Simulation summary

When the point defect B_Ge in BeGaAl2GeN5 (Cmc21) is calculated with r2SCAN, against HSE06's band edges, the B's acceptor level above the valence-band top is 0.53 eV and the defect's deepest level, from the nearer band edge is 0.53 eV.
We ran r2SCAN, against HSE06's band edges on B on Ge's site in BeAlGeN3 (Cmc21) and found that its B's acceptor level above the valence-band top is 0.88 eV and its defect's deepest level, from the nearer band edge is 0.88 eV.